First-principles data

Task: estimate the SCAN+rVV10 result for Sn₂AsS in R-3m (remark: doubtful).
Answer: ⟨v_F⟩ 6.979 10⁵ m/s

Task: estimate the r2SCAN meta-GGA result for CaCu₂Sn intermetallic in R-3m (on the lattice of CaPd2Sn) (remark: doubtful).
Answer: ⟨v_F⟩ 8.576 10⁵ m/s

Task: estimate the LAK result for BaCaAu₂ intermetallic in P4/mmm (remark: doubtful).
Answer: ⟨v_F⟩ 4.743 10⁵ m/s

Task: estimate the HISS result for CV₂ in P-3m1 (remark: doubtful).
Answer: ⟨v_F⟩ 3.147 10⁵ m/s

Task: estimate the optB86b-vdW result for WPt₂ intermetallic in I4/mmm (remark: doubtful).
Answer: ⟨v_F⟩ 2.270 10⁵ m/s

Q: What does PBEsol+SOC give for Ba₂CaAl intermetallic in P4/mmm (on the lattice of Sr2CaAl) (remark: doubtful)?
A: The ⟨v_F⟩ is 2.834 10⁵ m/s.

Q: What does HISS give for Heusler ZrAu2In in Fm-3m (remark: doubtful)?
A: The ⟨v_F⟩ is 9.536 10⁵ m/s.

Q: What does DFT-LDA give for Ba2AuCu in P4/mmm (remark: doubtful)?
A: The ⟨v_F⟩ is 4.197 10⁵ m/s.